Calculated properties

* monoclinic PtSnSe4 (C2/m, monoclinic): GGA-PBE (remark: doubtful: it includes the strain energy of another functional's geometry) energy of formation -0.35 eV per atom